We ran r2SCAN on CsTiO6I (space group P312) (-2% biaxial strain in the (0001) plane) and found that its relative change in the (0001) interplanar spacing is 1.316 %.